Simulation summary

When a sheet of Sn3Nb2S6Se4 (Cm) (1 layer thick) is calculated with MS2 (remark: doubtful: the gap is so narrow that the bands may be crossed or inverted), the calculated band gap is 0.11 eV.

When the (10-10) surface plane of Al3PdZr2 (P63/mmc) (9.2 Å thick film) is calculated with HSE06 hybrid DFT, the calculated band gap is 0.00 eV.

When a sheet of ZrSn3Se8 (P2/m) (1 layer) is calculated with r2SCAN+D3(BJ), the calculated band gap is 0.49 eV.

When the (11-20) surface plane of CuLaS2 (P3m1) (8.1 Å thick film) is calculated with r2SCAN meta-GGA, the calculated band gap is 1.84 eV.

We ran HISS+SOC on a sheet of SnMgAt4 (C2/m) (1 layer thick) and found that its calculated band gap is 1.92 eV.

We ran N12-SX on ZnMg2O3 (Cmmm) and found that its calculated band gap is 4.04 eV.

We ran HSE06 hybrid DFT on the (11-20) surface plane of LuLaO3 (P3m1) (3.7 Å thick film) and found that its calculated band gap is 4.03 eV. Measurements on bulk LuLaO3 (perovskite, Pnma) find an optical gap of 5.6 eV.

When a (110) film of Ti2CO (approx. thickness 8 Å, Mn instead of the outermost Ti) is calculated with HSE06 hybrid DFT, the calculated band gap is 0.00 eV.

We ran HSE06 hybrid DFT on the (100) surface of LiCdPSe4 (I-4) (6.2 Å film) and found that its calculated band gap is 3.08 eV.

When NbTi2P (Cmcm) is calculated with HSE06 hybrid DFT, the calculated band gap is 0.00 eV.

When the (110) surface of LaCu2SnSb (P4/nmm) (4.4 Å film) is calculated with HSE06 hybrid DFT, the calculated band gap is 0.00 eV.

We ran HSEsol on a sheet of Zr2HfS6 (P-31m) (3 layers thick) and found that its calculated band gap is 1.85 eV.